Simulation summary

1. TlNiAlF6 (P312): DFT (r2SCAN) polycrystalline shear modulus in the Voigt-Reuss-Hill approximation 18.20 GPa, Young's modulus (Voigt–Reuss–Hill average) 48.59 GPa, elastic stiffness constant C11 94.68 GPa, elastic stiffness constant C12 47.96 GPa, elastic stiffness constant C13 30.17 GPa, elastic stiffness constant C33 57.24 GPa
2. Sn2TiTe2Se4 (C2/m): rev-vdW-DF2 (remark: doubtful: it relaxed to a cell whose proportions differ from the given one's by over 8%) calculated energy gap 0.00 eV
3. LiMgFeO3 (Imm2), +0.75% [001] uniaxial strain: DFT (r2SCAN) (remark: doubtful) hole effective mass (harmonic mean over directions) 1.495 m_e
4. AgSi2AsP2 (Cc): PET-OMat-S (machine-learned potential) compression modulus 73 GPa
5. CsNaZnS2 (C2/c), +3% [100] uniaxial strain: r²SCAN+D3(BJ) calculated energy gap 3.05 eV
6. Fe3Co4 (I4/mmm): MEAM (force field) compression modulus 213 GPa
7. Cu2CdSnTe4 (Aem2): DFT (LDA) (remark: doubtful: it includes the strain energy of another functional's geometry) formation energy -0.09 eV per atom
8. Ag8Pd (P-3m1): DFT-PBEsol formation energy -0.01 eV per atom
9. V5NiSi2 (P-4m2): DFT-PBEsol frequency of the lowest Γ-point optical mode (negative values denote imaginary frequencies) 156.6 cm^-1
10. MnIr3Al2 (P4/mmm): DFT-PBEsol (remark: not the ground state) total magnetic moment per atom 0.70 μB per atom
11. MgSc3N (Cmmm): DFT-PBEsol formation energy -0.87 eV per atom
12. LaMnSbO6 (P312): r²SCAN+rVV10 hole effective mass (harmonic mean over directions) 2.769 m_e, polycrystalline shear modulus in the Voigt-Reuss-Hill approximation 61.17 GPa, Young's modulus (Voigt–Reuss–Hill average) 162.2 GPa, elastic stiffness constant C11 278.3 GPa, elastic stiffness constant C12 135.3 GPa, elastic stiffness constant C13 104.2 GPa
13. Fe4Pt3Ni (Pmmm): DFT (r2SCAN) longitudinal sound velocity v_l (polycrystalline) 4.889 km s⁻¹, S-wave velocity of the polycrystalline material 2.518 km s⁻¹, θ_D from elastic constants 354.5 K
14. Cu4MnSi2S7 (C2): DFT (r2SCAN) formation energy -0.67 eV per atom
15. Cs2MnBr4 (I4/mmm): DFT-PBEsol (remark: not the ground state) formation energy -1.49 eV per atom
16. K2FeSe2 (Ibam): HLE16 total magnetic moment per atom 0.80 μB per atom